DFT results

r2SCAN+SOC run on Zr5TiC6 (P-1), Cl substituting for C (next to 6 Zr), 1 in 18 finished: DOS within ~0.4 eV of EF = 0.174 states/eV per atom
HSE06 run on Ba2Cu2SSe2 (C2/m), Ni substituting for Cu, 1 in 8 finished: calculated widest band gap in the vicinity of the Fermi level = 1.677 eV, calculated ε(lowest unoccupied) − ε(highest occupied) = 1.677 eV, total spin magnetic moment of the cell = 1 Bohr magnetons, maximum local spin moment = 0.944 Bohr magnetons